Calculated properties

Formula & Symmetry & Functional & D(E_F) [per eV per atom] \\
\hline
Y2Ni4AsP3 & P-4m2 & DFT (r2SCAN) & 0.34 \\
CaScAs & I4/mmm & DFT (r2SCAN) & 0.47 \\
LaYRh4Si4 & P4/mmm & DFT (r2SCAN) & 0.46 \\
Sr7Sn3N2 & Cmmm & DFT (r2SCAN) & 0.13 \\
HfTiTa2B4 & Pmm2 & DFT (r2SCAN) & 0.41 \\
Sc3CuZn & Cmcm & DFT (r2SCAN) & 0.67 \\
ZrCoGe & P4/nmm & DFT (r2SCAN) & 0.43 \\
TiCoC & P-62m & DFT (r2SCAN) & 0.30 \\